First-principles data

| Crystal | Space group | System | Theory | Mean outward shift of the defect site's first shell of neighbours [Å] | Largest shift of a host atom [Å] |
|---|---|---|---|---|---|
| 2H-CuGaO$_{2}$ | P6$_{3}$/mmc, No. 194 | neutral vacancy on the O sublattice (VO), 32-atom supercell | DFT-PBEsol | -0.132 | 0.367 |
| wurtzite SnC | - | neutral vacancy on the C sublattice (VC), 36-atom supercell | DFT-PBEsol | -0.076 | 0.078 |
| Ge$_{2}$SiN$_{4}$ | Cc, No. 9 | neutral Si-on-Ge antisite defect (SiGe) (site 2 of 2), 28-atom supercell | DFT-PBEsol | -0.094 | 0.102 |
| Sb6STe8 | P-1 | neutral Sb vacancy (next to 2 S and 4 Te), 30-atom cell | PBE+D3(BJ) | 0.015 | 0.275 |
| SnBiSbSe$_{4}$ | R3m, No. 160 | neutral Se-on-Sb antisite defect (SeSb), 28-atom supercell | rev-vdW-DF2 | 0.065 | 0.177 |
| Ru2Cl3Br3 | Pm | neutral antisite Br on the Cl sublattice (Br_Cl) (site 5 of 6), 32-atom cell | PBE+D3(BJ) | -0.003 | 0.026 |
| ordered Hf$_{0.5}$Zr$_{0.5}$C | P4/mmm, No. 123 | neutral vacancy on the Hf sublattice (VHf), 32-atom supercell | DFT-PBE | 0.111 | 0.116 |
| TiNbAl6 | C2/m | neutral Nb-on-Al antisite (next to 8 Al, 3 Nb and 1 Ti), 24-atom cell | DFT (LDA) | 0.003 | 0.060 |
| ordered In$_{0.5}$Ga$_{1.5}$NAs | Amm2, No. 38 | neutral vacancy on the N sublattice (VN) (next to 4 Ga), 32-atom supercell | DFT (LDA) | -0.195 | 0.555 |
| ordered W$_{0.5}$Mo$_{0.5}$SeTe | P3m1, No. 156 | neutral Mo-on-Se antisite defect (MoSe) (next to 3 Mo), 24-atom supercell | rev-vdW-DF2 | -0.114 | 0.117 |
| ZnTe | I-4m2 | neutral Zn vacancy, under +1.6% of biaxial strain in the (001) plane, 32-atom cell | DFT-PBEsol | -0.176 | 0.179 |
| ordered Hf$_{0.25}$Zr$_{0.5}$Ti$_{0.25}$O$_{2}$ | Pm, No. 6 | neutral vacancy on the Zr sublattice (VZr) (site 2 of 2), 24-atom supercell | DFT-PBEsol | 0.131 | 0.358 |
| AlGaAsSb | Pm | neutral Sb vacancy (site 2 of 2), 32-atom cell | DFT (LDA) | -0.302 | 0.941 |
| BaCl2 | Pnma | neutral Cl vacancy (3-fold site), 24-atom cell | DFT-PBEsol | 0.028 | 0.051 |
| Cs3Rb3Cl3IBr2 | Cmm2 | neutral Cl vacancy (next to 2 Br, 4 Cl, 4 Cs and 4 Rb), 36-atom cell | DFT-PBEsol | 0.026 | 0.076 |
| β-PtAl | - | neutral vacancy on the Pt sublattice (VPt), 32-atom supercell | DFT-PBEsol | -0.069 | 0.069 |